{"compound": "Ca₃S₂Te", "space_group": "P-3m1, no. 164", "system": "under biaxial strain of -0.75% in the (0001) plane", "method": "PET-OMat-S (machine-learned potential)", "min. optical phonon freq. at Γ (imag. as negative) [cm^-1]": 90.31, "direction-averaged lattice contribution to the thermal conductivity at 300 K [W/(m·K)]": 4.871, "κ_L (⊥ c, 300 K) [W/(m·K)]": 5.364, "lattice thermal conductivity parallel to c (300 K) [W/(m·K)]": 3.885, "directionally averaged lattice thermal conductivity at 300 K without isotope scattering [W/(m·K)]": 5.008}
{"compound": "LiNbO3-type magnesium metatitanate", "method": "N12", "orientationally averaged effective hole mass (harmonic average) [m₀]": 2.069, "G_VRH [GPa]": 83.06, "Young's modulus E in the Hill approximation [GPa]": 214.4, "elastic constant C11 [GPa]": 324.2, "elastic constant C12 [GPa]": 128.5}
{"compound": "MoGe₂C₃", "space_group": "P3m1, no. 156", "method": "r2SCAN", "min. optical phonon freq. at Γ (imag. as negative) [cm^-1]": 101.3}
{"compound": "WSn₃S₃Se₅", "space_group": "P3m1, no. 156", "method": "rev-vdW-DF2", "D(E) averaged from about 0.4 eV below to about 0.4 eV above E_F [states/eV per atom]": 0.244}
{"compound": "TaW", "space_group": "Pmm2, no. 25", "method": "EAM (force field)", "average volume per atom [Å^3/atom]": 17.4}
{"compound": "Ga₂NAs", "space_group": "R3m, no. 160", "system": "under an applied pressure of 3 GPa", "method": "PBEsol", "average volume per atom [Å^3/atom]": 16.2}
{"compound": "MgMnO₃ ilmenite", "method": "HSE06", "remark": "not the ground state", "magnetic moment [Bohr magnetons per atom]": 0.60}
{"compound": "Mg₄HgS₂Se₃", "space_group": "R3m, no. 160", "method": "PBEsol", "average electron effective mass [m₀]": 0.13}